Calculated properties

crystal & space group & system & functional & result \\
\hline
Ta2Hf & P-6m2 & - & DFT-HSE06 & mean density of states in a window of roughly ±0.2 eV centred on EF 0.935 states/eV per atom; avg. Fermi velocity vF 4.242 10⁵ m/s \\
CuO (cupric oxide) & P4_2/mmc & - & rSCAN & mean density of states in a window of roughly ±0.2 eV centred on EF 0.535 states/eV per atom; avg. Fermi velocity vF 3.090 10⁵ m/s \\
Ru3ZnSi2 & P4/mmm & - & DFT-PBEsol & bulk modulus K 242 GPa \\
Al3P2As & Imm2 & - & DFT-PBEsol & minimum optical phonon frequency ω_min at the Γ point (imaginary modes negative) 106.1 1/cm; ⟨ε∞⟩ 8.758; n_avg (long-wavelength limit, mean over directions) 2.959 \\
RhCaSi5 & P4/mmm & - & DFT-r2SCAN & heat of formation -0.1 eV per atom \\
CdZnBa4 & Cmmm & - & r²SCAN+SOC & heat of formation -0.2 eV per atom \\
In6Ir & P4/mmm & -3% biaxial strain in the (110) plane & PET-MAD-S 1.6 (machine-learned potential) & elastic strain energy 9.770 meV atom⁻¹; half-trace of the in-plane stress tensor (compression negative) -2.179 GPa \\
o-hafnium oxide & Pca2_1 & +1% biaxial strain in the (100) plane & PET-OMAD-S (machine-learned potential) & elastic strain energy 2.900 meV atom⁻¹; half-trace of the in-plane stress tensor (compression negative) 4.323 GPa \\